Calculated properties

Q: What does PBEsol on HSE06 geometries give for niobium at an interstitial site (Nb_i) in Si (spin-1/2 defect with charge 0 in a roughly C_3v configuration) (remark: sensitive to the k-mesh)?
A: The total spin population on the Nb atoms is 0.21 electrons and the total spin population on the Si atoms is 0.79 electrons.